| Compound | Symmetry | Case | Functional | Remark | Magnetic moment per atom [μB per atom] |
|---|---|---|---|---|---|
| Ni4PdCo5 | P3m1 | - | PBEsol | - | 1.13 |
| Cu2CdMgO4 | Pm | Pm ordered phase, 62% dissimilar pairs | r²SCAN | - | 0.25 |
| H12CuSiN2O6 | P-1 | - | vdW-DF-C09 | - | 0.05 |
| 1T-CrSe2 | - | +3% biaxial strain parallel to (0001) | rev-vdW-DF2 | - | 0.75 |
| Co10BGe6 | P-31m | - | PBE | - | 0.22 |
| O3-VNaO2 | - | +1.5% biaxial strain parallel to (001) | r²SCAN | not the ground state | 0.50 |
| 3R-NiAgO2 | - | - | PBE | - | 0.24 |
| CoNiO4 | - | sheet, -1% uniaxial strain along a shortest lattice vector | PBEsol | - | 0.17 |